Computed values

transition-state theory on HSE06-D3(BJ)//r2SCAN+rVV10 run on amorphous Ta2O5 with 4.7 OH per nm², HfCl4 adsorbed on a full inhibitor layer of butanethiol (bound by BuSH + OH* → C4H9S* + H2O; 3.1 per nm²), less one molecule per cell,, 1.27 nm² cell, gas at 10 Pa (remark: not checked against measurements; one patch of a glass that a learned potential made; the slab has a lower form; with estimated vibrations) finished: lg θ_eq for molecular adsorption at 250 °C, with no reactions considered = 0.0